| compound | symmetry | case | theory | remark | result |
|---|---|---|---|---|---|
| GaAs | - | substitutional Cd on the Ga site (Cd_Ga), charge -1, atom: As with 3 Ga at 2.41 Å and 1 Cd at 2.58 Å, 2.6 Å from the defect | r²SCAN ΔSCF | such values missed their lab check; one k-point can split like atoms by about 0.3 eV | As 3d binding energy shift with respect to the pristine bulk -0.60 eV; initial-state As 3d binding-energy shift with respect to the pristine crystal -0.62 eV; final-state contribution to the As 3d core-level shift relative to the perfect crystal 0.02 eV |
| CuAu-I ordered InGaAs2 | P-4m2 | Zn–Sn defect pair (Zn_Ga–Sn_In), In and Ga in alternate (001) planes (the real alloy is mostly random), charge 0, atom: As with 1 Ga at 2.48 Å, 1 Zn at 2.51 Å, 1 Sn at 2.60 Å and 1 In at 2.63 Å, 2.5 Å from the defect | HSE06 ΔSCF on r²SCAN geometries | such values missed their lab check; one k-point can split like atoms by about 0.3 eV | As 3d binding energy shift with respect to the pristine bulk 0.08 eV |